Computed values

α-gallium mononitride, Fe_i, charge +1, spin 3/2, about C3v symmetry, nucleus: N with 4 Ga at 1.94 to 2.09 Å and 1 Fe at 2.11 Å, 2.11 Å from the atom with the most spin, mean of 3 alike by r2SCAN on HSE06 geometries -> ¹⁴N nuclear quadrupole coupling constant 0.47 MHz, Voronoi spin population of the atom 0.040 electrons